Simulation summary

orthorhombic HgZnSSe (Pmm2), substitutional Cl on the Se site (ClSe), on 1 of 8 sublattice sites by r²SCAN => theoretical width of the largest electronic gap close to E<sub>F</sub> 0.481 eV, theoretical E<sub>LUMO</sub> − E<sub>HOMO</sub> 0.000 eV
monoclinic In<sub>2</sub>GaAlN<sub>4</sub> (Pm), neutral Al on the Ga site (AlGa), cell size N<sub>atoms</sub> = 32 by HSE06 => theoretical width of the largest electronic gap close to E<sub>F</sub> 1.981 eV, theoretical E<sub>LUMO</sub> − E<sub>HOMO</sub> 1.981 eV
rhombohedral CdZnSeTe (R3m), substitutional Al on the Zn site (AlZn), Al doping level: 14.3% by LDA => theoretical width of the largest electronic gap close to E<sub>F</sub> 0.274 eV, theoretical E<sub>LUMO</sub> − E<sub>HOMO</sub> 0.000 eV
rhombohedral ScZnAlO<sub>4</sub> (R3m), neutral Al vacancy (VAl), cell size N<sub>atoms</sub> = 28 by PBE0 => theoretical width of the largest electronic gap close to E<sub>F</sub> 4.022 eV, theoretical E<sub>LUMO</sub> − E<sub>HOMO</sub> 0.823 eV, total magnetization of the cell 3 μ_B, largest local magnetic moment (spin contribution) 0.456 μ_B
monoclinic Pb<sub>3</sub>ZrTi<sub>2</sub>O<sub>9</sub> (Pm), substitutional Sb on the Pb site (SbPb) (4-fold site), on 1 of 6 sublattice sites by HSE06 => theoretical width of the largest electronic gap close to E<sub>F</sub> 2.726 eV, theoretical E<sub>LUMO</sub> − E<sub>HOMO</sub> 0.348 eV, largest local magnetic moment (spin contribution) 0.426 μ_B
trigonal In<sub>3</sub>GaTeSe<sub>3</sub> (P3m1) by HSE06@PBE => theoretical width of the largest electronic gap close to E<sub>F</sub> 0.938 eV, theoretical E<sub>LUMO</sub> − E<sub>HOMO</sub> 0.938 eV
WMoO6 (Pm), neutral O vacancy (site 6 of 6), 32-atom cell by PBE => theoretical width of the largest electronic gap close to E<sub>F</sub> 0.739 eV, theoretical E<sub>LUMO</sub> − E<sub>HOMO</sub> 0.000 eV
monoclinic Mg<sub>4</sub>ZnO<sub>5</sub> (C2/m), substitutional F on the O site (FO) (next to 4 Mg and 2 Zn), F doping level: 20% by r²SCAN => theoretical width of the largest electronic gap close to E<sub>F</sub> 2.286 eV, theoretical E<sub>LUMO</sub> − E<sub>HOMO</sub> 0.000 eV